DFT results

## clean, distorted cubic TaN(100) surface, surface Ta atom (bonded to H and 5 N; 0.5 Å below the adsorbate-free surface's top heavy atom) beside reacted HBr (split into Br (on Ta) and H (on Ta)), coverage = 0.65/nm2
RPBE ΔSCF on r2SCAN+rVV10 geometries results
remark: its lab check passed, but had no case like this; the thin slab distorts; the surface is metastable, as it has a lower form; the slab is probably too thin, so it may be 0.4 eV off; other products may be lower
Ta 4f7/2 binding energy shift relative to the substrate peak: -0.28 eV